Computed values

compound, system, method, remark, result
H-covered Si(001)-2×1 with unrebonded SB steps, "reaction SnCl4(g) + H* → SnCl3* + HCl(g) (exchange with a surface group; the two bonds swap partners) at a surface Si atom at a step's edge, 4.73 nm² cell", HSE06-D3(BJ)//r²SCAN+rVV10, not checked against measurements, "activation barrier relative to the adsorbed state 1.62 eV; apparent barrier referenced to separated reactants 1.10 eV; reverse barrier from the adsorbed products 1.68 eV; energetic span of the reaction path, desorption included (largest rise from any state to a later one) 1.62 eV"
α-cristobalite SiO₂(101) surface with a single-silanol density of 4.9 nm⁻², "reaction O-AlMe(OiPr)* + NH3 → O-Al(NH2)(OiPr)* + CH4 (co-reactant's ligand exchange; following O-H* + AlMe2(OiPr) → O-AlMe(OiPr)* + CH4; the grafted Al is bonded to one O and one OH of the surface), surface supercell of 1.63 nm²", RPBE//r²SCAN+rVV10, r2SCAN+rVV10 missed its lab check on barriers, activation barrier relative to the adsorbed state 1.70 eV; apparent barrier referenced to separated reactants 1.02 eV; reverse barrier from the adsorbed products 1.57 eV